{"formula": "orthorhombic TlAlO2", "sg": "Ima2", "case": "on the lattice of TlGaO2", "xc": "HSE06+BSE", "binding energy of the first direct exciton [eV]": 0.451, "index of refraction at 589 nm (excitons included)": 2.454}